Calculated properties

compound & system & method & remark & lowest unoccupied level of the slab (after the step, with any gaseous product gone, relative to vacuum) [eV] \\
\hline
Si(110), with one H on each top Si atom & etch step (*Si)(*SiH)2SiH + MeOH(g) → (*Si)(*SiH)2Si(OCH3) + H2(g) (MeOH replacing H), 1.25 nm² cell & r2SCAN+rVV10 & its k-points omit Γ, so the gap may be too wide & -2.97 \\